Computed values

crystal  symmetry  theory  remark  formation energy [eV per atom]  experiment
monoclinic MnI2  C2/m  PET-OMat-S (machine-learned potential)  doubtful: it includes the strain energy of another functional's geometry  -0.58  MnI2 (P-3m1): formation enthalpy -58 kcal/mol (298 K)
tetragonal Ga4Sn3Si  I-42m  PET-OMAD-S (machine-learned potential)  -  0.08  -
rhombohedral Sr3NiIrO6  R-3c  PBE+U  -  -2.29  -
orthorhombic Co3Cu2  Immm  DFT-LDA  -  0.15  -
rhombohedral In4AlN5  R3m  GGA-PBEsol  -  -0.24  -
Ta3Si5  Pmmm  PET-OMAD-S (machine-learned potential)  -  -0.32  -
tetragonal Pt5SnSi  P4/mmm  MACE-MPA-0 (machine-learned potential)  -  -0.54  -
cubic IrO2  Pa-3  DFT-LDA  doubtful: it includes the strain energy of another functional's geometry  -1.14  IrO2 (P42/mnm): formation enthalpy -241.5 kJ/mol, or -0.8343 eV/atom (298 K)
tetragonal Ta2O5  I4/mmm  DFT-LDA  -  -3.09  Ta2O5 (phase not stated): formation enthalpy -2047 kJ/mol (298 K)
orthorhombic TaVN2  Amm2  vdW-DF-cx  doubtful: it includes the strain energy of another functional's geometry  -1.56  -
hexagonal CaLa3As3S  P-6m2  RPBE  doubtful: it includes the strain energy of another functional's geometry  -1.36  -
tetragonal GdCr4Ga2  P4_2/mnm  PBE+U  -  0.10  -
orthorhombic VWCN  Pmm2  DFT-LDA  doubtful: it includes the strain energy of another functional's geometry  -0.73  -
MoPbS4  Cmmm  SCAN  doubtful: it includes the strain energy of another functional's geometry  -0.21  -
monoclinic In3GaAs3Sb  Pm  PET-OMAD-S (machine-learned potential)  -  -0.16  -
rhombohedral Li4BiNi3O8  R-3m  PBE+U  -  -1.63  -